First-principles data

Compound, System, Method, Remark, "Segregation energy at the most stable site, relative to a substitutional site in bulk W (negative = favorable segregation) [eV]"
Cu at the Σ5 (210)[001] symmetric tilt grain boundary in bcc W, one solute atom per 0.90 nm², RPBE, the same calculation in r2SCAN missed its lab check, -1.46